{"compound": "Mo3SnSe8", "system": "sheet", "method": "r2SCAN meta-GGA", "remark": "doubtful: it includes the strain energy of another functional's geometry", "E_f [eV/atom]": -0.4}
{"compound": "HfReS2Se2", "space_group": "P-6m2, hexagonal", "system": "under biaxial strain of +2.4% in the (0001) plane", "method": "rev-vdW-DF2", "V/N [Å3/atom]": 22}
{"compound": "HfWN2", "space_group": "P-6m2, hexagonal", "method": "DFT-LDA", "D(E) averaged from about 0.2 eV below to about 0.2 eV above EF [states/eV per atom]": 0.312, "Fermi-surface average of vF [10⁵ m/s]": 2.842}
{"compound": "ordered Ta0.5Nb0.5P", "space_group": "Imm2, orthorhombic", "system": "uniaxially strained by -1% along [010]", "method": "DFT (PBEsol)", "min. optical phonon freq. at Γ (imag. as negative) [cm⁻¹]": 162.0}
{"compound": "ordered CdS0.5Te0.5", "space_group": "P3m1, trigonal", "system": "under biaxial strain of +0.75% in the (0001) plane", "method": "DFT (PBEsol)", "min. optical phonon freq. at Γ (imag. as negative) [cm⁻¹]": 30.10}
{"compound": "W2IrCo5", "space_group": "Amm2, orthorhombic", "system": "cell parameters taken from Ta2IrCo5", "method": "r2SCAN meta-GGA", "D(E) averaged from about 0.2 eV below to about 0.2 eV above EF [states/eV per atom]": 0.522, "near-EF spin polarization [%]": 12.83, "largest atomic spin magnetic moment [μ_B]": 1.122}
{"compound": "Ba3Si6N4O9", "space_group": "P3, trigonal", "system": "under biaxial strain of +1.5% in the (0001) plane", "method": "DFT (PBEsol)", "total energy per atom referenced to zero strain [meV per atom]": 3.724, "avg. in-plane stress (+ = tension) [GPa]": 3.007}
{"compound": "ZrNi4Pd", "space_group": "F-43m", "method": "SevenNet-l3i5 (machine-learned potential)", "remark": "without LO-TO splitting", "highest phonon wavenumber at q = 0 (without LO–TO splitting) [cm⁻¹]": 351}